First-principles data

GaCu2Zr(10-10) surface (space group #194), 10.8 Å thick film
functional: DFT-PBEsol
WF: 3.71 eV

SnCdEu(10-10) surface (space group #186), 12.7 Å thick film
functional: HISS
WF: 4.56 eV